Computed values

r²SCAN+D3(BJ) run on S2Se4Zr3 [P-3m1], at the lattice parameters of Pt3S2Se4 finished: density of states within about 0.2 eV of the Fermi energy = 0.143 states/eV per atom
MS2 run on WC-type osmium monoboride finished: density of states within about 0.2 eV of the Fermi energy = 0.258 states/eV per atom, Fermi-surface average of v_F = 7.547 10⁵ m/s, ħω_p (directional average) = 6.525 eV, free-carrier plasma energy in the ab plane = 7.139 eV, c-axis unscreened plasma energy = 5.078 eV, direction-averaged ρλ = 9.926 10⁻¹⁶ Ω m²
PBEsol run on NSc2Zr [Immm] finished: density of states within about 0.2 eV of the Fermi energy = 0.905 states/eV per atom, Fermi-surface average of v_F = 2.795 10⁵ m/s
HSE06 run on Fe2Ga [I4/mcm] finished: density of states within about 0.2 eV of the Fermi energy = 0.286 states/eV per atom, DOS spin polarization near E_F = -11.40 %, maximum atom-resolved spin moment = 3.158 Bohr magnetons
PBEsol+D3(BJ)-ATM run on L10 PtV, under uniaxial strain of -2% in the [001] direction finished: density of states within about 0.2 eV of the Fermi energy = 0.675 states/eV per atom, Fermi-surface average of v_F = 4.570 10⁵ m/s, E_strain = 7.452 meV/atom, stress along the uniaxial loading direction (positive for tension) = -8.299 GPa
PBEsol run on AlNbNiRu [P4mm] finished: density of states within about 0.2 eV of the Fermi energy = 0.865 states/eV per atom, Fermi-surface average of v_F = 3.295 10⁵ m/s, G_H = 66.22 GPa, Hill Young's modulus E_H = 179.2 GPa, stiffness matrix element C11 = 264.3 GPa, stiffness matrix element C12 = 152.9 GPa
MS1 run on W2MoB2 [P4/mbm] finished: density of states within about 0.2 eV of the Fermi energy = 0.404 states/eV per atom
AM05 run on AgAuPtZn [P4mm] finished: density of states within about 0.2 eV of the Fermi energy = 0.265 states/eV per atom, Fermi-surface average of v_F = 10.33 10⁵ m/s
r2SCAN run on Cu2HfSc3 [P4/mmm] finished: density of states within about 0.2 eV of the Fermi energy = 0.842 states/eV per atom, ħω_p (directional average) = 3.724 eV, free-carrier plasma energy in the ab plane = 4.182 eV, c-axis unscreened plasma energy = 2.574 eV, direction-averaged ρλ = 12.65 10⁻¹⁶ Ω m², basal-plane ρλ = 10.19 10⁻¹⁶ Ω m²
HSE06 run on CaRh4Sn4Sr [Cmmm], under uniaxial strain of +3% in the [001] direction finished: density of states within about 0.2 eV of the Fermi energy = 0.328 states/eV per atom, E_strain = 7.820 meV/atom, stress along the uniaxial loading direction (positive for tension) = 3.522 GPa
HSE06 run on Nb2W3Zr [P4/mmm], at the lattice parameters of MoNb2W3 finished: density of states within about 0.2 eV of the Fermi energy = 0.810 states/eV per atom
SCAN+rVV10 run on NTiV [P4/mmm], at the lattice parameters of TiTaN finished: density of states within about 0.2 eV of the Fermi energy = 0.427 states/eV per atom, Fermi-surface average of v_F = 2.645 10⁵ m/s
PBEsol run on ReSSe3Ti [P3m1] finished: density of states within about 0.2 eV of the Fermi energy = 0.728 states/eV per atom, DOS spin polarization near E_F = 24.14 %, maximum atom-resolved spin moment = 0.267 Bohr magnetons
PBEsol+SOC run on Al2CaGe2 [P-3m1], at the lattice parameters of YAl2Ge2 finished: density of states within about 0.2 eV of the Fermi energy = 0.183 states/eV per atom
PBEsol+SOC run on Fe2Ni3Cu [P4/mmm] finished: density of states within about 0.2 eV of the Fermi energy = 0.729 states/eV per atom, maximum atom-resolved spin moment = 2.513 Bohr magnetons, maximum absolute site-resolved orbital moment m_orb = 0.053 Bohr magnetons
MS-B86bl run on TaPd2Pt [P4/mmm], on the lattice of VPd2Pt finished: density of states within about 0.2 eV of the Fermi energy = 1.281 states/eV per atom, Fermi-surface average of v_F = 2.486 10⁵ m/s
OFR2 run on Au2Cu2Mo [P-3m1], at the lattice parameters of MoPd2Au2 finished: density of states within about 0.2 eV of the Fermi energy = 0.544 states/eV per atom
LDA run on L12 MnNi3 [Pm-3m], +2% uniaxial strain along [001] finished: density of states within about 0.2 eV of the Fermi energy = 1.329 states/eV per atom, Fermi-surface average of v_F = 2.072 10⁵ m/s, DOS spin polarization near E_F = 27.69 %, maximum atom-resolved spin moment = 2.713 Bohr magnetons, E_strain = 2.638 meV/atom, stress along the uniaxial loading direction (positive for tension) = 4.131 GPa; vs observed: unstrained MnNi3 (Pm-3m): ordered moment = 3.18 μB (powder, for Mn, ordered, W = 0.905, neutron diffraction)
r2SCAN run on Cd3Mg [Pm-3m], at the lattice parameters of MgIn3 finished: density of states within about 0.2 eV of the Fermi energy = 0.401 states/eV per atom, Fermi-surface average of v_F = 12.76 10⁵ m/s
MS-PBEl run on C5HfNb2Si2 [P3m1] finished: density of states within about 0.2 eV of the Fermi energy = 0.335 states/eV per atom
HISS+SOC run on AlAu2Cd [P4/mmm] finished: density of states within about 0.2 eV of the Fermi energy = 0.227 states/eV per atom, Fermi-surface average of v_F = 12.64 10⁵ m/s
PBEsol run on CuMg3Rh2 [Cmmm] finished: density of states within about 0.2 eV of the Fermi energy = 0.226 states/eV per atom, G_H = 58.03 GPa, Hill Young's modulus E_H = 148.1 GPa, Hill-averaged Poisson ratio = 0.276, speed of sound (longitudinal, polycrystalline) = 5.392 km/s, aggregate shear-wave velocity V_S = 2.997 km/s
HSE06 run on Mo4W3Al [Pmmm] finished: density of states within about 0.2 eV of the Fermi energy = 0.631 states/eV per atom
HSE06 run on Si3TaTi2 [Pmmm] finished: density of states within about 0.2 eV of the Fermi energy = 0.458 states/eV per atom
HSE06 run on CuInPt2 [Cmmm] finished: density of states within about 0.2 eV of the Fermi energy = 0.223 states/eV per atom, Fermi-surface average of v_F = 10.62 10⁵ m/s
AM05 run on orthorhombic osmium diboride [Pmmn], under 6 GPa finished: density of states within about 0.2 eV of the Fermi energy = 0.203 states/eV per atom
HSE06 run on C15b Cu4MgSn finished: density of states within about 0.2 eV of the Fermi energy = 0.123 states/eV per atom
AM05 run on NiCuAl [Cmcm] finished: density of states within about 0.2 eV of the Fermi energy = 0.288 states/eV per atom
vdW-DF3-opt2 run on CuSr2Zn [R3m], under uniaxial strain of +1.2% in the [11-20] direction finished: density of states within about 0.2 eV of the Fermi energy = 0.664 states/eV per atom, Fermi-surface average of v_F = 5.043 10⁵ m/s
r²SCAN-L run on GeSc2 [P63/mmc] finished: density of states within about 0.2 eV of the Fermi energy = 1.399 states/eV per atom
HSE06 run on Au2NiSn2 [P-6m2] finished: density of states within about 0.2 eV of the Fermi energy = 0.264 states/eV per atom
r²SCAN-L run on Ge3Sn [P3m1] finished: density of states within about 0.2 eV of the Fermi energy = 0.055 states/eV per atom